Calculations on BaSr2NiO4 in C2/c (at 2.5 GPa) with r²SCAN+rVV10 yield a total magnetic moment per atom of 0.25 μB per atom.
With r²SCAN+SOC, we obtain for tetragonal SrCr₂C₂ in I4/mmm a total magnetic moment per atom of 0.79 μB per atom.
Calculations on orthorhombic NiIr₃Co₄ in C222 with HSE06 (remark: doubtful: the cell isn't fully relaxed) yield a total magnetic moment per atom of 1.35 μB per atom.
Calculations on Co2NiAl in P4/mmm (-3% uniaxial strain along [110]) with HSE06 yield a total magnetic moment per atom of 0.84 μB per atom.
With PBEsol, we obtain for tetragonal GdGaAl₃ in I4mm a total magnetic moment per atom of 1.38 μB per atom.
Calculations on L21 FeCo₂Ga ((001) biaxial strain, ε = +2.4%) with LDA yield a total magnetic moment per atom of 1.27 μB per atom. In experiments on unstrained FeCo2Ga (Fm-3m), the saturation moment per atom is 1.3 μB (low temperature compared to Tc, SQUID magnetometry).
With HSE06, we obtain for LiPr2Se3H in Immm a total magnetic moment per atom of 0.57 μB per atom.
With r2SCAN, we obtain for orthorhombic Ca₂MgCo₂ in Immm (remark: doubtful: it relaxed to a cell whose proportions differ from the given one's by over 8%) a total magnetic moment per atom of 0.52 μB per atom.
With HSE06, we obtain for orthorhombic MnCu₂Al₃ in Cmmm (remark: doubtful: it relaxed to a cell whose proportions differ from the given one's by over 8%) a total magnetic moment per atom of 0.00 μB per atom.
With r²SCAN+rVV10, we obtain for tetragonal La₂Co₂O₃S₂ in I4/mmm (remark: not the ground state) a total magnetic moment per atom of 0.67 μB per atom.
Calculations on rhombohedral CuSiO₃ in R-3 with HLE17 yield a total magnetic moment per atom of 0.20 μB per atom.
Calculations on hexagonal TiBiS₂ in P-6m2 (strained +5.4% in shear between [11-20] and [0001]) with r2SCAN yield a total magnetic moment per atom of 0.23 μB per atom.